A vacancy of Si next to interstitial Li in alpha-quartz SiO2 (space group P3221) (charge -2, spin 1/2, about C1 symmetry, nucleus: O with 1 Si at 1.59 Å and 1 Li at 1.86 Å, 2.32 Å from the atom with the most spin) was studied in HSE06 (remark: HSE06, which gave the structure, may spread the hole too far), where its principal component of A(¹⁷O) with the smallest absolute value equals -37.9 MHz, its oxygen-17 hyperfine interaction tensor eigenvalue with the middle absolute value equals -38.6 MHz, its oxygen-17 hyperfine interaction tensor eigenvalue farthest from zero equals -198 MHz and its core correction A_1c to the ¹⁷O Fermi-contact hyperfine coupling equals 44.2 MHz. Within HSE06, a N-for-O substitution next to a Si-for-Hf substitution in baddeleyite-type HfO2 (charge 0, spin 1/2, on the O site with 4 Hf at a mean 2.20 Å, about C1 symmetry, nucleus: O with 3 Hf at 2.06 to 2.15 Å, 2.39 Å from the atom with the most spin) (remark: this charge is never the stable one) is found to have a principal component of A(¹⁷O) with the smallest absolute value of -26.1 MHz, an oxygen-17 hyperfine interaction tensor eigenvalue with the middle absolute value of -26.4 MHz, an oxygen-17 hyperfine interaction tensor eigenvalue farthest from zero of -101 MHz and a core correction A_1c to the ¹⁷O Fermi-contact hyperfine coupling of 20.9 MHz.